Computed values

Compound & Symmetry & Case & Functional & Remark & Result \\
\hline
Ga$_{3}$Al$_{2}$P$_{4}$As & R3m, No. 160 & (0001) in-plane biaxial strain of +1.5% & PBE0 & - & calculated energy gap 2.72 eV \\
Ga$_{5}$Sb$_{3}$Se$_{3}$ & Pmm2, No. 25 & - & BEEF-vdW & - & E$_{f}$ -0.33 eV/atom \\
MgZr$_{4}$In$_{5}$ & P4/mmm, No. 123 & - & LAK & - & electronic density of states near the Fermi level (within about 0.2 eV) 0.488 states/eV per atom \\
In5P2As2Sb & C2 & - & MACE-MPA-0 (machine-learned potential) & - & E$_{f}$ -0.21 eV/atom \\
Na2CuCl3 & I4/mmm & - & DFT-PBEsol & - & isotropic shear modulus μ (Hill approximation) 15.07 GPa; Young's modulus E in the Hill approximation 39.17 GPa; elastic tensor component C$_{11}$ 43.20 GPa; elastic tensor component C$_{12}$ 21.89 GPa; elastic tensor component C$_{13}$ 24.26 GPa \\
Ni$_{4}$Cu$_{3}$Zn & I4/mmm, No. 139 & (100) in-plane biaxial strain of -0.8% & MACE-MPA-0 (machine-learned potential) & - & volume 11.5 Å3/atom \\
Ga$_{2}$B$_{4}$As$_{3}$Sb$_{3}$ & P3m1, No. 156 & - & DFT-HSE06 & - & volume 18.7 Å3/atom \\
WNi$_{3}$ & Pmmn, No. 59 & - & DFT-HSE06 & - & compression modulus 273 GPa \\
SrAuP & I$\bar{4}$m2, No. 119 & - & DFT-PBEsol & - & a 4.277 Å; c-axis length 14.83 Å; density 7.728 g/cm3; nearest-neighbor distance averaged over all atoms 2.671 Å \\
C$_{10}$H$_{8}$As$_{3}$O$_{6}$V & C2, No. 5 & - & RS-DDH & - & calculated energy gap 3.43 eV \\
VCrPt$_{6}$ & P4/mmm, No. 123 & (001) in-plane biaxial strain of -0.75% & DFT (LDA) & - & net magnetic moment μ 0.48 Bohr magnetons per atom \\
La$_{2}$FeSn & Pnma, No. 62 & - & MACE-MPA-0 (machine-learned potential) & doubtful: it relaxed to a cell whose proportions differ from the given one's by over 8% & isotropic shear modulus μ (Hill approximation) 20.14 GPa; Young's modulus E in the Hill approximation 51.95 GPa; Voigt-Reuss-Hill Poisson ratio ν$_{VRH}$ 0.290; polycrystalline longitudinal sound velocity 3.213 km s⁻¹; transverse wave speed c$_{T}$ in a polycrystalline solid 1.747 km s⁻¹; Θ$_{D}$ (elastic) 190.1 K \\